Computed values

rev-vdW-DF2 gives adsorbed Al(CH$_{3}$) on W(110) a d$_{min}$(Al–W), adsorbate Al to surface W of 2.65 angstrom, an Al–C bond distance in the adsorbate of 1.96 angstrom and a C–H bond distance in the adsorbate of 1.10 angstrom.

DFT-LDA predicts that Ti-site-substituted SrTiO$_{3}$ in the perovskite structure (1 Zr per 4 f.u.) ((001) film, +3% biaxial strain, space group P1, pseudocubic axes with a ≤ b, single domain, T = 0 K, constant strain) (remark: the same calculation in r2SCAN+rVV10 missed its lab check; for one orientation of the dopants; seems to include a switch that may be irreversible; the cell is polar, so this may be a frozen ferroelectric's response; omits the quantum motion that keeps real SrTiO3 non-polar) has a secant permittivity along the film normal between ±1 MV/cm of 110, an out-of-plane induced polarization at 1 MV/cm (stiffer sense) of 6.40 μC/cm² and a dielectric energy storage density under 1 MV/cm perpendicular to the film for the stiffer field sign of 2.89 J/cm³.

rev-vdW-DF2 predicts that an adlayer of vtms on Cu(111) (0.9 nm² cell, vtms: vinyltrimethylsilane, SiC5H12) (remark: at best metastable in rev-vdW-DF2) has a Φ(θ = 3.3 nm⁻²) of 3.52 eV and an average Bader charge per adsorbate at a coverage of 3.3 nm⁻² of -0.16 e.

r²SCAN predicts that an O atom (bonded to 1 In and 2 Ga; to 2 In and 2 Ga without the defect; 3.96 Å from the defect) at interstitial H (charge -1; as H on metal; nearest metals Zn at 1.7 Å, Ga at 1.8 Å, Zn at 2.2 Å, Ga at 2.9 Å and Ga at 3.1 Å) in a-InGaZnO$_{4}$ at a low density of 5.53 g/cm³ (remark: not checked against measurements; a learned potential made the glass; usually not the lowest form at this charge; without the cell's charged background, about 0.2 eV higher per unit of positive charge; with the core hole its sign may differ) has an initial-state contribution to the O 1s binding energy shift from the average over O atoms in the defect-free film of -0.51 eV and a change in the atom's initial-state O 1s binding energy on introducing the defect of -0.17 eV.

PBEsol ΔSCF on r²SCAN+rVV10 geometries predicts that a C atom (bonded to N and 2 C, and to Ru of the surface; C-N 1.38 Å, C-C 1.42 to 1.46 Å, C-surface Ru 2.19 Å) of intact adsorbed benzotriazole on Ru(0001) (clean surface) (θ = 0.99 nm⁻²) (remark: not checked against measurements) has a core-level C 1s binding-energy shift (relative to C bonded to N and 2 C in gaseous benzotriazole, 1.38, 1.40 and 1.41 Å from its heavy neighbours, after adding the adsorbate-free surface's work function) of -0.62 eV.

r²SCAN predicts that a Ga atom (bonded to 4 O; 2.84 Å from the defect) at interstitial H (charge -1; as H on metal; nearest metals In at 1.9 Å, In at 1.9 Å, Ga at 2.8 Å, Ga at 2.9 Å and In at 3.2 Å) in amorphous mixed oxide of indium, gallium and zinc in the atomic proportions 4:2:3 (remark: not checked against measurements; a learned potential made the glass; usually not the lowest form at this charge; without the cell's charged background, about 0.2 eV higher per unit of positive charge; with the core hole its sign may differ) has an initial-state contribution to the Ga 1s binding energy shift from the average over Ga atoms in the defect-free film of 0.01 eV and a change in the atom's initial-state Ga 1s binding energy on introducing the defect of -0.02 eV.

DD-PBE0 on r²SCAN+rVV10 geometries gives BaZrO$_{3}$ perovskite ((001) layer biaxially strained by -2%, I4/mcm space group) (remark: not checked against measurements) a computed band gap of 5.15 eV.

r²SCAN+rVV10 gives monoclinic (P21/c) HfO2 with Al on 6.25% of the cation sites and compensating vacancies on 1.56% of the O sites (stress-free, one quasi-random Hf30Al2O63 cell) an average Bader charge of Al of 2.59 e, an average Bader charge of Hf of 2.72 e and an average Bader charge of O of -1.38 e.

r²SCAN predicts that wurtzite Al$_{0.67}$Sc$_{0.33}$N in which Mg replaces 4.17% of the cations and O replaces 4.17% of the anions (relaxed lattice parameters and positions (zero stress), one Al$_{30}$Sc$_{16}$Mg$_{2}$N$_{46}$O$_{2}$ SQS, no configurational averaging) (remark: the same calculation in r2SCAN+rVV10 missed its lab check) has a high-frequency relative permittivity ε$_{∞}$ perpendicular to c of 4.89 and an ε$_{zz}$^∞ (z ∥ c) of 5.13.

harmonic transition-state theory on rev-vdW-DF2 gives the dissociation of adsorbed Al(N(CH$_{3}$)$_{2}$)2Cl into adsorbed Al(N(CH$_{3}$)$_{2}$)Cl and N(CH$_{3}$)$_{2}$ on Al-terminated Al$_{3}$Ta(110) (remark: this method missed its lab check on barriers) a log10(k$_{f}$/s⁻¹) at 200 °C of 3.1, a log10(k$_{f}$/s⁻¹) at 300 °C of 4.9, a log10(k$_{f}$/s⁻¹) at 400 °C of 6.2, a log10 of the backward rate constant in site⁻¹ s⁻¹ at 300 °C and unit coverages of 7.2 and a log10 of the reactive sticking coefficient at 300 °C of 0.0.

r²SCAN gives HfO$_{2}$:(Sc,Nb) in the polar Pca2₁ phase, on 3.12% and 3.12% of cation sites respectively (fully relaxed at zero stress, one Hf$_{30}$ScNbO$_{64}$ special quasirandom structure, uniform switching path that exchanges the polar and spacer layers) (remark: the same calculation in r2SCAN+rVV10 missed its lab check; another path to the same state is lower; real films switch at far lower fields) an intrinsic coercive field from the maximum slope of the switching path, forward of 18.4 MV/cm and an intrinsic coercive field from the maximum slope of the switching path, backward of 18.9 MV/cm.

scalar-relativistic ωB97M-V gives an isolated pair of neutral S and Cr atoms (lowest electronic state found, head-on collision, by centre-of-mass energy) (remark: not checked against measurements) a closest-approach distance at 1000 eV of 0.4632 angstrom and a closest-approach distance at 3000 eV of 0.305 angstrom.

transition-state theory on RPBE with r²SCAN+rVV10's prefactor gives an isolated Ru adatom on Mo(110) with 25% Ni in the top layer (remark: not checked against measurements; the added element's arrangement is assumed; the prefactor is assumed, and may be tenfold off) a rate constant k$_{ex}$(25 °C) per path for exchange with a surface atom of 5.8e-06 s⁻¹, a rate constant k$_{ex}$(100 °C) per path for exchange with a surface atom of 0.020 s⁻¹, a rate constant k$_{ex}$(250 °C) per path for exchange with a surface atom of 220 s⁻¹ and a rate constant k$_{ex}$(400 °C) per path for exchange with a surface atom of 37000 s⁻¹.

r²SCAN gives the a-type threading dislocation in AlN (No. 186) (Burgers vector 1/3⟨11-20⟩, line along [0001], glide plane (1-100), core structure: 5/7 ring, dipole array with cores 18 Å apart) (remark: not checked against measurements; depends a little on where the elastic correction puts the line) a core energy for a core radius of one Burgers vector of 1.497 eV/Å.

RPBE//r²SCAN+rVV10 gives partially Br-substituted Si(111):H (one H per top Si atom, 7.8 H nm⁻² exchanged for Br) (1.15 nm² surface cell) (remark: r2SCAN+rVV10 missed its lab check on level shifts) a change in the vacuum level from the unmodified surface, with potentials aligned deep in the slab of 0.65 eV.

r²SCAN-D4//ωB97X-D3(BJ) predicts that the gas-phase dissociation nPrNH2 → CH3CH2CHNH2 + H (parent molecule: propylamine) (remark: not checked against measurements) has a 0 K bond dissociation energy of 3.64 eV.

LDA on r²SCAN geometries predicts that the I1 stacking fault on (0001) in SiC (P63mc) has a change in electron potential energy across the fault in the direction of the cation face of -0.126 eV.

optB88-vdW predicts that CF$_{3}$COOH adsorbate on a clean TiSi$_{2}$(001) substrate (C54 phase) (adsorbed as the whole molecule, 0.64 per square nanometre) (remark: not checked against measurements; the thin slab distorts; the surface is metastable, as it has a lower form) has an adsorption energy, negative when adsorption is favourable of -2.51 eV.

r²SCAN-D4/SMD//B3LYP-D4 with no outer waters predicts that the aqueous half-reaction [Ir(OH)2(H2O)4]²⁺ + H⁺ + e⁻ ⇌ [Ir(OH)(H2O)5]²⁺ (remark: the same calculation in ωB97M-V/SMD missed its lab check; the method's mean absolute error on like measurements is 0.26 V) has an E°_red (vs. SHE) of 0.69 V.

HSE06 (relaxed in HSE06) gives H interstitial in amorphous In-Ga-Zn-O (In:Ga:Zn = 2:1:1) (remark: a learned potential made the glass; not checked against measurements; leaves out levels buried in the valence band; some of its traps are shallow in r2SCAN, and may ionise in a larger cell) a standard deviation over sites of the filled Kohn-Sham defect level (charge -1, as a hydroxyl beside two trapped electrons) of 0.36 eV.

ωB97M-V/SMD//B3LYP-D4 gives the third intermediate in the aqueous cleavage of the Si-Si bond of Si(NH2)3-SiH3 (a cluster model of silicon-rich nitride) by HF (3 further explicit waters, etchant at 1 mol/L, associative path; at this point: adduct) a Si(central)–Si(leaving) Wiberg index of 0.87, an intrinsic atomic orbital partial charge on the central silicon atom of 1.40 e, an IAO partial charge of the leaving silicon atom of 0.27 e and a Si-O WBO (newly formed bond) of 0.74.

PBE0-D3(BJ)/SMD//B3LYP-D4 with no outer waters and a literature proton hydration energy predicts that the ionization equilibrium CeF3(H2O)3 ⇄ H⁺ + CeF3(OH)⁻ + 2 H2O in aqueous medium (remark: the same calculation in ωB97M-V/SMD missed its lab check; the method's mean absolute error on like measurements is 4.1 log units) has a −log₁₀ K$_{a}$ (T = 25 °C) of 13.9.

scalar-relativistic r²SCAN gives an isolated neutral H–Ca atom pair (lowest-energy electronic state found) an energy of the next electron configuration found above the lowest at 0.05 Å separation of 0.19 eV, an energy of the next electron configuration found above the lowest at 0.07 Å separation of 0.15 eV, an energy of the next electron configuration found above the lowest at 0.1 Å separation of 0.03 eV, an energy of the next electron configuration found above the lowest at 0.15 Å separation of 0.02 eV and an energy of the next electron configuration found above the lowest at 0.2 Å separation of 0.43 eV.

r²SCAN ΔSCF on r²SCAN+rVV10 geometries predicts that a surface Co atom (bonded to 9 Co, and to Mo of the adsorbate; level with the adsorbate-free surface's top heavy atom) beside reacted MoO2Cl2 (split into ClMoO2 (on Co) and Cl (on Co)) on Co(0001) (clean surface) (θ = 1.19 nm⁻²) (remark: its lab check passed, but had no case like this; other products may be lower; about the mean of a spin-split line) has a binding energy offset of the cobalt 2p3/2 photoemission peak from the substrate's own peak of 0.14 eV, an initial-state term of ΔE$_{B}$(Co 2p3/2) relative to the substrate line of 0.01 eV and a core-hole screening contribution to the Co 2p3/2 BE shift relative to the substrate signal of 0.13 eV.

HSE predicts that a near-interface O vacancy in the nitrided SiO$_{2}$/4H-SiC system on the polar (0001) and (000-1) faces (1.5 Å into the amorphous SiO2 from interface 2, the C face, (000-1), of 4H-SiC against nitrided SiO2, at a site bonded to 2 Si, Fermi level at the VBM of 4H-SiC, against O2 molecules) (remark: one site in one model; not checked against measurements) has an E^f (q = +2) of 4.45 eV, an E^f (q = +1) of 5.22 eV and an E^f (q = 0) of 5.69 eV.

DD-PBE0 predicts that absorbed moisture (a single H2O, molecular or as two -OH groups) in amorphous indium-gallium-zinc oxide with a metal atom ratio of 2:3:1 (at a site beside a void where it rests at charge 0 as two hydroxyls, with O bonded to Ga at 2.08 Å, In at 2.20 Å, In at 2.36 Å, and O bonded to In at 2.11 Å, In at 2.22 Å, Fermi level at the conduction band minimum, against water vapour) (remark: a learned potential made the glass; not checked against measurements, and a related check on crystals missed; without dispersion; one site in one model) has a defect formation energy E^f[X^q] for q = 0 of -0.65 eV.

scalar-relativistic CCSD(T) gives an isolated neutral H–Hf atom pair (zero of energy at infinitely separated atoms, lowest electronic state obtained) (remark: not checked against measurements) an interaction energy ΔE$_{int}$ at 0.07 Å of 7911.8 eV, an interaction energy ΔE$_{int}$ at 0.1 Å of 4513.0 eV, an interaction energy ΔE$_{int}$ at 0.125 Å of 3097.7 eV, an interaction energy ΔE$_{int}$ at 0.15 Å of 2228.4 eV, an interaction energy ΔE$_{int}$ at 0.2 Å of 1245.7 eV and an interaction energy ΔE$_{int}$ at 0.25 Å of 752.4 eV.

r²SCAN+rVV10 gives a surface Hf atom (bonded to 6 O, and to S of the adsorbate; 3.3 Å below the adsorbate-free surface's top heavy atom) beside intact adsorbed HexSH on a-HfO$_{2}$ (6.7 OH/nm²) (θ = 0.84 nm⁻²) (remark: one small patch, and a learned potential made the glass) a length of the shortest hafnium–oxygen bond of 1.99 angstrom, a d$_{max}$(Hf–O) of 2.26 angstrom and a Hf–S bond length to the adsorbate of 2.95 angstrom.

rev-vdW-DF2 gives the reaction Al(C2H5)2(Cp)* → Al(C2H5)2* + (Cp)* on Al/Ir-terminated IrAl(110) (remark: this method missed its lab check) a forward activation barrier from the adsorbed reactant of 0.80 eV and an energy of the activated complex relative to the reactant in the gas phase of -2.50 eV.

r²SCAN predicts that a Zn atom (bonded to 4 O; 3.59 Å from the defect) at an O vacancy (charge +2; the missing O was bonded to 1 In, 1 Ga and 1 Zn; nearest metals In at 2.3 Å, Zn at 2.5 Å, Ga at 2.7 Å, In at 3.4 Å and In at 3.5 Å) in amorphous mixed oxide of indium, gallium and zinc in the atomic proportions 1:1:4 (remark: such values missed their lab check; a learned potential made the glass) has a C_Q(⁶⁷Zn) of 24.8 MHz and a η (EFG) of 0.42.

r²SCAN+rVV10 gives Pt_3 on F-terminated TiN(111), F filling every site of the next N layer (energetically lowest form found, including reactive binding to the surface) (remark: may include a change of the surface itself; it reacts with the surface, and a lower structure may well be missing; an idealized termination) a shortest intracluster Pt–Pt distance of 2.65 angstrom, a shortest adsorbate–Ti(surface) distance of 2.24 angstrom, a Σq_Bader over the cluster atoms of -2.42 e, a net spin magnetization of the cluster by Hirshfeld partitioning of 0.1 μ_B and an adhesion energy relative to the free cluster frozen in its supported geometry (positive = bound) of 6.74 eV.

ωB97M-V//ωB97X-D3(BJ) gives the gas-phase dissociation ZnEt(OiPr)⁻ → Zn(OiPr) + C2H5⁻ (remark: not checked against measurements; the ion is at best metastable) a 0 K dissociation energy of 3.09 eV.